First-principles data

With r²SCAN, we obtain for NbMoHf2O8 (C222) an E_f of -3.1 eV/atom. Calculations on neutral interstitial boron (B_i) in Zr5CN4 (Immm) (supercell size: 30 atoms) with PBEsol yield a density of states within about 0.4 eV of the Fermi energy of 0.292 states/eV per atom. Calculations on a neutral calcium-site vacancy (V_Ca) in CaAu7 (Fm-3m) (supercell size: 32 atoms) with r²SCAN yield a mean outward displacement of first-shell atoms from the defect site of -0.082 angstrom and a maximum displacement of a host atom from its unrelaxed position of 0.082 angstrom. Calculations on RuIr5Ga4 (P4/mmm) with SevenNet-l3i5 (machine-learned potential) yield a K_0 of 254 GPa. Calculations on a neutral Sc vacancy (6-fold site) in Sc2CoSi2 (C2/m) (30-atom cell, from the pure elements) with HSE06 (remark: doubtful: it includes the strain energy of another functional's geometry) yield a defect formation enthalpy ΔH_f of 3.2 eV. Calculations on a neutral indium-site vacancy (V_In) in ScCu9In2 (C2/m) (36-atom host supercell, chemical potentials taken from the elemental phases) with PET-MAD-S 1.6 (machine-learned potential) yield a defect formation enthalpy ΔH_f of 1.5 eV. Calculations on In2B2As3Sb (010) (Cm) (9.3 Å thin film) with HSEsol yield a calculated minimum direct energy gap of 0.911 eV. With r²SCAN, we obtain for IrCoNiAl3 (Amm2) a net magnetic moment μ of 0.2 μB/atom. Calculations on a 2D form of VPdTe4 (Cm) (1 ML) with HSE06+D3(BJ) (remark: doubtful: it includes the strain energy of another functional's geometry) yield an E_f of -0.2 eV/atom. With vdW-DF3-opt1, we obtain for Hf5ZrFeSn2 (Amm2) (remark: doubtful: it includes the strain energy of another functional's geometry) an excess enthalpy over a mechanical mixture of P-62m Zr6FeSn2 and P-62m Hf6FeSn2 of 11.81 meV atom⁻¹. Calculations on the (110) surface of PdAuIn2 (P4/mmm) (7.0 Å film) with r²SCAN yield a nearest-neighbor distance averaged over all atoms of 2.846 angstrom, a height difference between the highest and lowest nuclei in the film of 5.023 angstrom and a min. internuclear distance of 2.741 angstrom. Calculations on Ti2W5 (R-3m) with r²SCAN yield a lattice parameter a of 4.479 angstrom and a lattice parameter c of 19.15 angstrom. Calculations on InAlTe3 (001) (P2_1/c) (11.1 Å thin film) with r²SCAN yield a valence band maximum below the vacuum level of 5.5 eV. With GW (G0W0@HSE06), we obtain for AuN2Te (P-1) a calculated energy band gap of 2.2 eV. Calculations on Pd3Cd4 (Immm) with PBEsol yield a mean atomic volume of 17 Å³ per atom. Calculations on a neutral antimony-site vacancy (V_Sb) in TiSbTe (C2/m) (supercell size: 30 atoms) with r²SCAN yield a mean outward displacement of first-shell atoms from the defect site of -0.022 angstrom and a maximum displacement of a host atom from its unrelaxed position of 0.637 angstrom. Calculations on SnTe3 (100) (P4/nmm) (8.8 Å thin film) with LDA yield a specific surface energy of 0.4 J/m². Calculations on CaScSe2 (P4/nmm) with r²SCAN yield a lattice parameter a of 4.016 angstrom and a lattice parameter c of 11.40 angstrom. Calculations on oxygen substituting for nitrogen (O_N) (site 3 of 5) in Hf3Nb4C2N5 (P1) (1 of 10 replaced) with PBEsol yield a ΔE_sub of -1.4 eV. With PET-MAD-S 1.6 (machine-learned potential), we obtain for a neutral Te-on-Y antisite (next to 3 Se and 3 Te) in Y8PTe4Se3 (R-3m) (32-atom cell, from the pure elements) a defect formation enthalpy ΔH_f of 2.0 eV. Calculations on Pd3Ni (P4/mmm) with HSE06 (remark: doubtful: the run may have ended in a false, metastable or unconverged electronic or spin state) yield a largest single-site spin moment (m_max) of 1.359 μB. With PET-OMat-S (machine-learned potential), we obtain for ZnW2Cu12 (C2/m) a polycrystalline shear modulus in the Voigt-Reuss-Hill approximation of 46.79 GPa, a VRH-averaged elastic modulus E of 127.2 GPa, a maximum zone-centre vibrational frequency of the computational cell of 256.4 cm-1, an excess enthalpy over a mechanical mixture of R-3m WCu4 and R-3m ZnCu4 of 21.30 meV atom⁻¹, a ν_H of 0.359 and an aggregate compressional wave velocity V_P of 4.541 km/s. Calculations on a neutral phosphorus-site vacancy (V_P) in ordered In0.25Ga0.25Al0.5P (I-42m) (supercell size: 40 atoms) with HSE06 yield a calculated largest gap near E_F of 1.563 eV and a calculated E_LUMO − E_HOMO of 0.000 eV. Calculations on a 2D form of GdTe3 (Cmcm) (1 ML) with r2SCAN+D3(BJ) yield a calculated energy band gap of 0.0 eV.